Hf_Si close to the HfO2–Si(001) interface (1.3 Å into the Si from interface 2, the lower (001) face of Si against HfO2, at a site bonded to 4 Si) was studied in hybrid DFT (HSE06) (remark: one site in one model; includes a wider rearrangement of the stack; its depth differs with its charge), where its effective Hubbard correlation energy U of the defect at charge 0 equals 1.12 eV. V_Si near the interface in SiO2/4H-SiC model 4, with SiO2 on both polar faces (4H-SiC(000-1)/SiO2, C face, interface 2, 6.4 Å inside the SiC, site coordination 4 C) was studied in DFT (r2SCAN) (remark: one site in one model; the same calculation in HSE06 missed its lab check), where its effective Hubbard correlation energy U of the defect at charge -2 equals 0.37 eV and its effective Hubbard correlation energy U of the defect at charge -3 equals 0.47 eV. Within HISS, near-interfacial C_i defect in an a-Al2O3/a-InGaZn4O7 stack (5.7 Å into the amorphous InGaZn4O7 from interface 2, bonded to 3 O at charge +4, bonded to 1 In + 2 O at charge +2) (remark: one site in one model; includes a wider rearrangement of the stack; not converged with the cell's size; an unsure charge correction; its depth differs with its charge; the same calculation in HSE06 missed its lab check) is found to have an effective Hubbard correlation energy U of the defect at charge +3 of -3.74 eV. Within HISS, Ga_Si near the a-SiO2/a-InGaZnO4 interface (within a-SiO2, 5.7 Å beyond interface 1, first shell of 4 O) (remark: one site in one model; involves a charge at which the stack's own anions bond to each other; the same calculation in HSE06 missed its lab check) is found to have an effective Hubbard correlation energy U of the defect at charge 0 of 0.59 eV. near-interface O interstitial in the o-Hf0.5Zr0.5O2(100)/a-SiO2 stack (on the amorphous SiO2 side of interface 1 at 1.2 Å, 1 O + 1 Si neighbours in the +2 state and 1 Hf + 1 Si in the -2 state) was studied in TASK (remark: one site in one model; not converged with the cell's size; the same calculation in HSE06 missed its lab check), where its effective Hubbard correlation energy U of the defect at charge -1 equals -0.08 eV. a missing silicon atom near the interface of pseudomorphic Si0.5Ge0.5 on Si(001) (Si side of interface 1, 7.5 Å in, site bound to 4 Si) was studied in TASK (remark: one site in one model; the same calculation in HSE06 missed its lab check), where its effective Hubbard correlation energy U of the defect at charge +1 equals 0.05 eV, its effective Hubbard correlation energy U of the defect at charge 0 equals 0.59 eV and its effective Hubbard correlation energy U of the defect at charge -1 equals 0.05 eV. an O vacancy in the near-interface region of SiO2 on polar-face Al0.25Ga0.75N (within amorphous SiO2, 4.4 Å from interface 1 (Al0.25Ga0.75N (0001), metal face, against SiO2), 2 Si neighbours at the site) was studied in TASK (remark: one site in one model; includes a wider rearrangement of the stack; not converged with the cell's size; the same calculation in HSE06 missed its lab check), where its effective Hubbard correlation energy U of the defect at charge +1 equals 0.81 eV. Within hybrid DFT (HSE06), Ga replacing Al near the interface between an Al2O3 overlayer and GaN(0001) (interface 2 between GaN (N face, (000-1)) and amorphous Al2O3, 4.9 Å into the Al2O3, 5 O nearest neighbours) (remark: one site in one model; includes a wider rearrangement of the stack; not converged with the cell's size; this method missed its lab check) is found to have an effective Hubbard correlation energy U of the defect at charge -1 of -1.88 eV. O_i near the SiO2/GaN interfaces (polar faces of GaN) (0.2 Å into the GaN from interface 1, the Ga face, (0001), of GaN against SiO2, bonded to 2 Ga + 1 N at charge +2, bonded to 3 Ga at charge -2) was studied in TASK (remark: one site in one model; the same calculation in HSE06 missed its lab check), where its effective Hubbard correlation energy U of the defect at charge +1 equals 0.39 eV, its effective Hubbard correlation energy U of the defect at charge 0 equals 1.64 eV and its effective Hubbard correlation energy U of the defect at charge -1 equals 0.15 eV. Within TASK, interstitial H near the interfaces of the ZrO2/SiO2 stack on Si(001) (interface 2, first SiO2/ZrO2 contact, site 0.7 Å inside a-SiO2, coordinated by 1 O at q = +1, by 2 Zr at q = -1) (remark: one site in one model; the H stays a proton, with its electrons on the stack's own atoms; its depth differs with its charge; the same calculation in HSE06 missed its lab check) is found to have an effective Hubbard correlation energy U of the defect at charge 0 of -2.12 eV. Within hybrid DFT (HSE06), interstitial Si near the interface of Si4O5N2 on Si(001) (1.2 Å into the Si from interface 1, bonded to 1 N + 1 O + 1 Si at charge +2, bonded to 1 N + 3 Si at charge 0) (remark: one site in one model; this method missed its lab check) is found to have an effective Hubbard correlation energy U of the defect at charge +1 of -0.13 eV. Within HISS, an O vacancy near the interface of GeO2 on Ge(111) (1.4 Å into the amorphous GeO2 from interface 1, at a site bonded to 2 Ge) (remark: one site in one model; not converged with the cell's size; the same calculation in HSE06 missed its lab check) is found to have an effective Hubbard correlation energy U of the defect at charge +1 of -1.38 eV. a near-interfacial C_i defect in the Al2O3-on-4H-SiC(0001) structure (4.0 Å past interface 2 into amorphous Al2O3 on the 4H-SiC(000-1) C face, bonds to 1 Al and 2 O when charged +2, to 5 Al when charged -4) was studied in hybrid DFT (HSE06) (remark: one site in one model; includes a wider rearrangement of the stack; the defect moves or rebonds away from this site; not converged with the cell's size; its depth differs with its charge; this method missed its lab check), where its effective Hubbard correlation energy U of the defect at charge -3 equals 0.47 eV. a near-interface O_i at the GaN(0001)/Al2SiO5 interface (1.3 Å from interface 2 into the amorphous Al2SiO5, N-polar (000-1) GaN/Al2SiO5, 2 Al + 1 Si neighbours in charge state +2, 3 Al in charge state -2) was studied in HISS (remark: one site in one model; the defect moves or rebonds away from this site; its depth differs with its charge; the same calculation in HSE06 missed its lab check), where its effective Hubbard correlation energy U of the defect at charge 0 equals 2.89 eV. Within TASK, an As vacancy near the interface of Al2O3 on As-terminated In0.5Ga0.5As(001) (6.8 Å into the In0.5Ga0.5As from interface 1, the upper As-terminated (001) face of In0.5Ga0.5As against Al2O3, site bonded to 2 Ga + 2 In) (remark: one site in one model; includes a wider rearrangement of the stack; the same calculation in HSE06 missed its lab check) is found to have an effective Hubbard correlation energy U of the defect at charge -1 of 0.33 eV. Within hybrid DFT (HSE06), interstitial O near the interface of orthorhombic HfO2(100) on amorphous SiO2 (0.1 Å into the orthorhombic HfO2 from interface 1, bonded to 4 Hf at charge +1, bonded to 3 Hf at charge -2) (remark: one site in one model; the defect moves or rebonds away from this site; its depth differs with its charge; this method missed its lab check) is found to have an effective Hubbard correlation energy U of the defect at charge 0 of 1.79 eV and an effective Hubbard correlation energy U of the defect at charge -1 of -1.55 eV.